DFT results

1. amorphous multicomponent oxide with In, Ga and Zn cations in a mole ratio of 10:1:1, In atom (with a share of the trapped electrons; neighbours O at 2.16, 2.19, 2.22 and 2.28 Å; nearest metal In at 2.95 Å; 2.94 Å from the defect) at interstitial H (charge -1; as a hydroxyl; nearest metals In at 2.4 Å, In at 2.5 Å, In at 2.7 Å, In at 2.9 Å and Ga at 3.2 Å): DFT (r2SCAN) (remark: such values missed their lab check, which had only other elements; a learned potential made the glass; it may ionize in a larger cell; metals trap two of the electrons, and in HSE06 such forms are almost never as stable as charge +1; includes a lasting rearrangement of the glass; the sign means little, as η is near 1) indium-115 quadrupolar coupling C_Q 87 MHz, quadrupolar asymmetry parameter η_Q 0.69
2. a-InZnO (In:Zn = 2:1), In atom (bonded to 5 O at 2.12 to 2.18 Å), quenched structure 7, no defects: DFT (r2SCAN) (remark: such values missed their lab check, which had only other elements; a learned potential made the glass) indium-115 quadrupolar coupling C_Q 290 MHz, quadrupolar asymmetry parameter η_Q 0.38